Computed values

We ran DFT (PBEsol) on CdZnS2 in P-4m2 (+1.6% biaxial strain in the (110) plane) and found that its lowest optical phonon at the zone centre (negative if imaginary) is 44.11 cm⁻¹.
When Mn₅Ga₂C₃ in R-3m, no. 166 is calculated with MACE-MPA-0 (machine-learned potential), the lowest optical phonon at the zone centre (negative if imaginary) is 58.79 cm⁻¹.
We ran SevenNet-l3i5+D3(BJ) (machine-learned potential) on SnAl2O4 in Cmcm and found that its lowest optical phonon at the zone centre (negative if imaginary) is -225.9 cm⁻¹.
When Mg₂Pb₂S₂TeSe in Pm, no. 6 is calculated with PET-OMat-S (machine-learned potential), the lowest optical phonon at the zone centre (negative if imaginary) is 25.68 cm⁻¹.